DFT results

a shorted capacitor of wurtzite Al0.86B0.14N (0001) between Ti-ended TiN(111) electrodes (8 cation planes thick, ordered alloy with zigzag chains of the rarer cation, rock-salt TiN strained to fit the film, single domain, at the interface that the polarization points away from) was studied in r2SCAN+rVV10 (remark: not checked against measurements; an interface reacted), where its areal density of contacts from the film's N to the electrode's Ti equals 23.3 per nm², its shortest length of contacts from the film's N to the electrode's Ti equals 2.12 Å, its mean length of contacts from the film's N to the electrode's Ti equals 2.34 Å, its areal density of contacts from the film's Al to the electrode's Ti equals 21.5 per nm², its shortest length of contacts from the film's Al to the electrode's Ti equals 2.61 Å and its mean length of contacts from the film's Al to the electrode's Ti equals 2.92 Å.

Within r2SCAN+rVV10, a capacitor at V = 0 (film: wurtzite Al0.67Sc0.33N (0001), both electrodes: TiN (111) with Ti termination) (8 cation planes thick, ordered alloy with zigzag chains of the rarer cation, rock-salt TiN strained to fit the film, single domain, with Si in place of all the outermost cations at its top interface, polarized toward the top interface, at the interface that the polarization points toward) (remark: not checked against measurements; the electrode is strained by up to 5.6%; the film reconstructed here) is found to have an areal density of contacts from the film's N to the electrode's Ti of 3.6 per nm², a shortest length of contacts from the film's N to the electrode's Ti of 2.47 Å, a mean length of contacts from the film's N to the electrode's Ti of 2.47 Å, an areal density of contacts from the film's Si to the electrode's Ti of 32.6 per nm², a shortest length of contacts from the film's Si to the electrode's Ti of 2.53 Å and a mean length of contacts from the film's Si to the electrode's Ti of 2.67 Å.